Calculated properties

MnRhSb (F-43m), (110) surface, 4.2 Å film
functional: GGA-PBEsol
work function: 4.4 eV

rhombohedral In<sub>6</sub>Al<sub>2</sub>P<sub>7</sub>Sb (No. 160)
functional: HSE
calculated gap between filled and empty levels: 0.107 eV

trigonal InAlAsSb (No. 156), neutral antisite aluminum on the arsenic sublattice, 36-atom cell
functional: DFT-LDA
calculated gap between filled and empty levels: 0.000 eV

1T-niobium diselenide (No. 164)
functional: PBEsol+DMFT
largest lasting moment of a d shell in the paramagnet: 0.171 μB
largest instantaneous moment of a d shell: 1.708 μB

orthorhombic AuAsTe (No. 29), nanosheet, 1 layer
functional: rVV10
cleavage energy: 0.5 J/m2

L12 TiPt<sub>3</sub>, sodium dopant on a platinum site, 1 in 24
functional: HSE
density of states within about 0.4 eV of the Fermi level: 0.468 states/eV per atom

InGa7P7As (Cm), neutral P-on-Ga antisite (site 3 of 4), 32-atom cell
functional: r²SCAN
mean outward shift of the defect site's first shell of neighbours: 0.056 Å
largest shift of a host atom: 0.164 Å

tetragonal Ti<sub>4</sub>VBi<sub>2</sub> (No. 140), (100) slab, 10.4 Å film
functional: GGA-PBEsol
work function: 4.0 eV